DFT results

Within HSE06, hexagonal Zr₃Ti₃CoSe₂ in P6̄2m, No. 189 is found to have a mean density of states in a window of roughly ±0.4 eV centred on E_F of 0.489 states/eV per atom, a Hill shear modulus of 86.50 GPa, an isotropic Young's modulus in the Voigt–Reuss–Hill (VRH) scheme of 216.3 GPa, an elastic stiffness constant C11 of 240.7 GPa, an elastic stiffness constant C12 of 89.57 GPa and an elastic stiffness constant C13 of 97.53 GPa.
A neutral Te vacancy (site 3 of 3) in orthorhombic ordered In₀.₇₅Ga₀.₂₅Te in Pmmm, No. 47 (32-atom cell) was studied in PBEsol, where its mean density of states in a window of roughly ±0.4 eV centred on E_F equals 0.396 states/eV per atom.
A neutral vanadium-on-Ti antisite defect (4-fold site) in monoclinic Ti₂VC₂ in C2/m, No. 12 (30-atom cell) was studied in HSE06, where its mean density of states in a window of roughly ±0.4 eV centred on E_F equals 0.398 states/eV per atom.
orthorhombic RuRhAl₁₂ in Amm2, No. 38 was studied in r²SCAN+SOC, where its mean density of states in a window of roughly ±0.4 eV centred on E_F equals 0.290 states/eV per atom.
A neutral Ga-on-Ti antisite defect (site 1 of 2) in hexagonal Ti₆GaSi in P6̄m2, No. 187 (24-atom cell) was studied in PBEsol, where its mean density of states in a window of roughly ±0.4 eV centred on E_F equals 0.983 states/eV per atom.
Ni-site Pd (next to 4 Al, 4 Ni, 2 Ru and 4 Ti) in tetragonal Ti₂Ru₃Ni₂Al₃ in P4mm, No. 99 (1 in 8) was studied in HSE06, where its mean density of states in a window of roughly ±0.4 eV centred on E_F equals 0.211 states/eV per atom.
Co substituting for Al in V3Al in Pm-3n (1 in 8) was studied in r2SCAN, where its mean density of states in a window of roughly ±0.4 eV centred on E_F equals 1.189 states/eV per atom, its spin polarisation in the vicinity of the Fermi level equals -9.45 %, its net spin magnetic moment per cell equals 9.281 Bohr magnetons and its highest spin moment of any atom equals 0.903 Bohr magnetons.
Ge-site In in tetragonal Ni₉Ge₂As in P4/mmm, No. 123 (1 in 8) was studied in r2SCAN (remark: doubtful: the average over energy may be far from the value at the Fermi level itself, and can even change the other way), where its mean density of states in a window of roughly ±0.4 eV centred on E_F equals 0.652 states/eV per atom.